First-principles data

| Formula | Space group | Method | Remark | Formation energy [eV/atom] | measured |
|---|---|---|---|---|---|
| orthorhombic red copper oxide | Cmcm, no. 63 | DFT-LDA | doubtful: it includes the strain energy of another functional's geometry | -0.38 | Cu2O (cubic, Pn-3m): formation enthalpy -168.6 kJ/mol |
| NbMoRu | P4/nmm | DFT (PBEsol) | - | -0.07 | - |
| Sc2Si | P63/mmc | HSE06 hybrid DFT | - | -0.58 | - |
| tetragonal LaO₆SrZr₂ | I4̄2m, no. 121 | r2SCAN+rVV10 | - | -3.57 | - |
| Li2In2S3Se | C2 | MS0 | doubtful: it includes the strain energy of another functional's geometry | -1.03 | - |
| tetragonal AgAlZr₂ | P4/mmm, no. 123 | r2SCAN meta-GGA | - | -0.29 | - |
| tetragonal C₂NbSiTa₂ | I4mm, no. 107 | r2SCAN+SOC | - | -0.40 | - |
| tetragonal ClINa₂ | I4̄2d, no. 122 | r2SCAN meta-GGA | - | -1.75 | - |
| tetragonal AuCaHg₃ | I4mm, no. 107 | PET-OMat-S (machine-learned potential) | - | -0.31 | - |
| tetragonal B₂LaNRh₂ | I4/mmm, no. 139 | r2SCAN+D3(BJ)-ATM | - | -1.07 | - |
| ZnGeO3 | C2/c | DFT (PBEsol) | - | -1.60 | - |
| VWPd2 | Cmmm | rMS-RPBEl | - | -0.11 | - |
| Sc4GaN5 | Immm | DFT-LDA | doubtful: it includes the strain energy of another functional's geometry | -1.89 | - |
| orthorhombic Ag₃S₂Te₂V | Cmm2, no. 35 | r2SCAN meta-GGA | - | -0.36 | - |
| tetragonal Ga₂Ni₃W | P4/mmm, no. 123 | DFT (PBEsol) | - | -0.26 | - |
| Sc4ZrTiIn6 | I4/mmm | WC | doubtful: it includes the strain energy of another functional's geometry | -0.41 | - |